DFT results

GeSi3 (space group P-4m2), Fe on Ge's site, an ordered alloy / DD-RSH-CAM / shortest Fe–Si separation, defect charge 0: 2.43 Å / displacement of Fe from the lattice site in charge state 0: 0.01 Å / shortest Fe–Si separation, defect charge -1: 2.43 Å / displacement of Fe from the lattice site in charge state -1: 0.02 Å
3C-SiC (space group F-43m), substitutional iron impurity at the carbon site (Fe_{C}) / DFT-HSE06 / shortest Fe–Si separation, defect charge 0: 2.05 Å / displacement of Fe from the lattice site in charge state 0: 1.19 Å